In2Ga3ScN6 in Pm | HSE06 | calculated E_gap 1.71 eV